Calculated properties

In3TiSc4 (space group I4/mmm) was studied in r²SCAN, where its bulk modulus equals 75 GPa.